Simulation summary

We ran r2SCAN meta-GGA on Ba$_{2}$FeSbO$_{6}$ [Fm$\bar{3}$m] (remark: not the ground state; without LO-TO splitting) and found that its ω$_{max}$(Γ) is 705 cm^-1.
We ran optB86b-vdW on Mo$_{3}$AlGa$_{2}$Sb$_{3}$ [Fmm2] and found that its theoretical electronic band gap is 0.0 eV.